Within r2SCAN+rVV10, the reaction B-N + HBr → B-Br + H-N of one molecule with one B-N bond in amorphous SiBCN with 8% H (modelled as Si28B24N54C8H10) (at one 1.44 Å bond picked as typical, with the attacked B bonded to 2 N and 1 C, and the leaving N to 2 B and 1 Si at angles of 98° and 129° to the bond, in the product) (remark: the glass is a bond-switching model; the attacked bond doesn't fully break) is found to have an interatomic distance from the attacked B center to the leaving-group N of 1.60 Å, a B(attacked)–Br(molecule) distance of 2.01 Å, an interatomic distance between the reacting molecule's Br and the migrating H of 2.65 Å and a separation between the departing nitrogen and the hydrogen being transferred of 1.03 Å.